First-principles data

- Sn4BiAsP (#11): GGA-PBEsol mass density 7.269 g/cm³, average nearest-neighbor distance 2.827 angstrom, a 7.075 angstrom, b-axis lattice constant 4.109 angstrom, unit cell dimension c 12.64 angstrom, interaxial angle β in the conventional cell 100.9 °
- Mg4Ag2Au4InHg (P2/m): r²SCAN mass density 10.71 g/cm³, average nearest-neighbor distance 2.778 angstrom, a 5.782 angstrom, b-axis lattice constant 4.683 angstrom, unit cell dimension c 8.112 angstrom, interaxial angle β in the conventional cell 90.49 °
- NaBa2Sr2Ta3O12 (#69): HSE mass density 7.274 g/cm³, average nearest-neighbor distance 2.149 angstrom, a 8.196 angstrom, b-axis lattice constant 11.52 angstrom, unit cell dimension c 11.68 angstrom, average distance from Ba to its 12 nearest neighbors 2.917 angstrom
- Sr2MnReSi2 (#115): r²SCAN mass density 5.194 g/cm³, average nearest-neighbor distance 2.699 angstrom, average distance from Mn to its 4 nearest neighbors 2.438 angstrom, average distance from Re to its 4 nearest neighbors 2.438 angstrom
- K2SiAsP (Ima2): r²SCAN mass density 2.480 g/cm³, average nearest-neighbor distance 2.725 angstrom, a 6.218 angstrom, b-axis lattice constant 13.16 angstrom, unit cell dimension c 6.945 angstrom, average distance from P to its 2 nearest neighbors 2.272 angstrom
- Sr2Pt8Sb5P7 (#1): r²SCAN mass density 9.553 g/cm³, average nearest-neighbor distance 2.459 angstrom, a 6.057 angstrom, b-axis lattice constant 6.070 angstrom, unit cell dimension c 12.13 angstrom, average distance from Sb to its 4 nearest neighbors 2.592 angstrom
- AlTaO4 (P21): r²SCAN mass density 7.659 g/cm³, average nearest-neighbor distance 1.904 angstrom, a 4.903 angstrom, b-axis lattice constant 4.728 angstrom, unit cell dimension c 5.123 angstrom, interaxial angle β in the conventional cell 96.89 °; vs experiment: AlTaO4 (alumotantite, Pbcn): density 7.47 g/cm³
- Ag5Au3Al6 (#38): GGA-PBEsol mass density 9.498 g/cm³, average nearest-neighbor distance 2.680 angstrom, a 4.830 angstrom, b-axis lattice constant 4.830 angstrom, unit cell dimension c 19.37 angstrom, average distance from Au to its 10 nearest neighbors 2.790 angstrom
- Pd4Mn5PtNi4 (#38): GGA-PBEsol (remark: not the ground state) mass density 10.19 g/cm³, average nearest-neighbor distance 2.556 angstrom, a 3.877 angstrom, b-axis lattice constant 3.875 angstrom, unit cell dimension c 24.53 angstrom, average distance from Pt to its 12 nearest neighbors 2.743 angstrom
- Sr3Mg2As4 (#12): r²SCAN mass density 4.238 g/cm³, average nearest-neighbor distance 2.790 angstrom, a 16.38 angstrom, b-axis lattice constant 4.435 angstrom, unit cell dimension c 7.109 angstrom, interaxial angle β in the conventional cell 112.0 °
- Si5C3Sn2 (#8): r²SCAN mass density 4.271 g/cm³, average nearest-neighbor distance 2.033 angstrom, a 11.74 angstrom, b-axis lattice constant 3.568 angstrom, unit cell dimension c 8.777 angstrom, interaxial angle β in the conventional cell 118.9 °
- TaMo2Se3S3 (#8): r2SCAN+D3(BJ) mass density 6.613 g/cm³, average nearest-neighbor distance 2.450 angstrom, a 17.13 angstrom, b-axis lattice constant 3.300 angstrom, unit cell dimension c 6.527 angstrom, interaxial angle β in the conventional cell 106.1 °
- Pt2Se3S (#10): HSE06+D3 mass density 8.690 g/cm³, average nearest-neighbor distance 2.437 angstrom, a 6.324 angstrom, b-axis lattice constant 3.651 angstrom, unit cell dimension c 11.12 angstrom, interaxial angle β in the conventional cell 101.1 °
- KNa2Pb2Cl8 (#2): r²SCAN mass density 3.294 g/cm³, average nearest-neighbor distance 2.782 angstrom, a 7.888 angstrom, b-axis lattice constant 7.927 angstrom, unit cell dimension c 7.991 angstrom, average distance from K to its 6 nearest neighbors 3.047 angstrom
- Zr6AlGa2N3 (#12): r²SCAN mass density 6.465 g/cm³, average nearest-neighbor distance 2.434 angstrom, a 5.635 angstrom, b-axis lattice constant 9.761 angstrom, unit cell dimension c 7.305 angstrom, interaxial angle β in the conventional cell 104.9 °
- Cs2La2SnPbF12 (#143): r²SCAN mass density 5.803 g/cm³, average nearest-neighbor distance 2.392 angstrom, a 6.860 angstrom, unit cell dimension c 7.707 angstrom, average distance from Pb to its 6 nearest neighbors 2.508 angstrom, average distance from Sn to its 6 nearest neighbors 2.455 angstrom
- In4SiGeS10 (#1): HSE mass density 3.205 g/cm³, average nearest-neighbor distance 2.247 angstrom, a 7.314 angstrom, b-axis lattice constant 7.608 angstrom, unit cell dimension c 10.12 angstrom, average distance from Ge to its 4 nearest neighbors 2.231 angstrom
- RbZnAuTe2 (#67): HSE mass density 5.817 g/cm³, average nearest-neighbor distance 2.882 angstrom, a 6.595 angstrom, b-axis lattice constant 14.56 angstrom, unit cell dimension c 7.168 angstrom, average distance from Zn to its 4 nearest neighbors 2.699 angstrom
- Hg3Mg6Se4S2Te3 (Cm): HSE mass density 4.895 g/cm³, average nearest-neighbor distance 2.589 angstrom, a 7.484 angstrom, b-axis lattice constant 12.97 angstrom, unit cell dimension c 10.56 angstrom, interaxial angle β in the conventional cell 90.03 °
- ZrGeSSe3 (#1): rev-vdW-DF2 mass density 4.878 g/cm³, average nearest-neighbor distance 2.483 angstrom, a 6.657 angstrom, b-axis lattice constant 7.204 angstrom, unit cell dimension c 7.499 angstrom, average distance from Zr to its 6 nearest neighbors 2.671 angstrom
- Sr2CaGa2P4 (P1): HSE mass density 3.670 g/cm³, average nearest-neighbor distance 2.575 angstrom, a 6.584 angstrom, b-axis lattice constant 8.217 angstrom, unit cell dimension c 8.257 angstrom, average distance from Sr to its 6 nearest neighbors 3.125 angstrom
- Ir4Rh4Zn4Al3In (P-42m): r²SCAN mass density 12.34 g/cm³, average nearest-neighbor distance 2.586 angstrom, a 6.015 angstrom, unit cell dimension c 6.092 angstrom, average distance from Al to its 8 nearest neighbors 2.591 angstrom, average distance from In to its 8 nearest neighbors 2.670 angstrom
- MoW3Sb6 (#8): r²SCAN mass density 10.69 g/cm³, average nearest-neighbor distance 2.730 angstrom, a 14.73 angstrom, b-axis lattice constant 3.401 angstrom, unit cell dimension c 10.59 angstrom, interaxial angle β in the conventional cell 126.3 °
- Co2PtNi9 (#164): r²SCAN mass density 10.50 g/cm³, average nearest-neighbor distance 2.467 angstrom, a 5.008 angstrom, unit cell dimension c 6.124 angstrom, average distance from Pt to its 12 nearest neighbors 2.525 angstrom, average distance from Co to its 12 nearest neighbors 2.492 angstrom
- RhNi2Pt2 (#12): r²SCAN mass density 15.16 g/cm³, average nearest-neighbor distance 2.613 angstrom, a 8.333 angstrom, b-axis lattice constant 3.783 angstrom, unit cell dimension c 5.875 angstrom, interaxial angle β in the conventional cell 133.8 °
- PdTa2S4TeSe (#8): r2SCAN+D3(BJ) mass density 7.013 g/cm³, average nearest-neighbor distance 2.444 angstrom, a 12.56 angstrom, b-axis lattice constant 3.316 angstrom, unit cell dimension c 10.05 angstrom, interaxial angle β in the conventional cell 114.6 °
- SrCa3Al4O10 (#1): HSE mass density 3.776 g/cm³, average nearest-neighbor distance 1.932 angstrom, a 5.272 angstrom, b-axis lattice constant 5.436 angstrom, unit cell dimension c 8.196 angstrom, average distance from Ca to its 7 nearest neighbors 2.433 angstrom
- In3Ga (#69): GGA-PBEsol mass density 7.267 g/cm³, average distance from In to its 12 nearest neighbors 3.225 angstrom
- AlGa3P4S12Se4 (#1): r²SCAN mass density 3.089 g/cm³, average nearest-neighbor distance 2.116 angstrom, a 8.001 angstrom, b-axis lattice constant 8.898 angstrom, unit cell dimension c 9.916 angstrom, average distance from Al to its 4 nearest neighbors 2.306 angstrom
- SrNiRuGe2 (#22): r²SCAN mass density 7.029 g/cm³, average nearest-neighbor distance 2.573 angstrom, average distance from Ru to its 4 nearest neighbors 2.401 angstrom, average distance from Ni to its 4 nearest neighbors 2.401 angstrom
- Mg2CdSe3 (C2/m): r²SCAN mass density 5.154 g/cm³, average nearest-neighbor distance 2.761 angstrom, a 20.39 angstrom, b-axis lattice constant 3.922 angstrom, unit cell dimension c 6.799 angstrom, interaxial angle β in the conventional cell 109.5 °
- TaAgPt3 (#8): r²SCAN mass density 18.28 g/cm³, average nearest-neighbor distance 2.748 angstrom, a 8.938 angstrom, b-axis lattice constant 3.909 angstrom, unit cell dimension c 6.298 angstrom, interaxial angle β in the conventional cell 133.8 °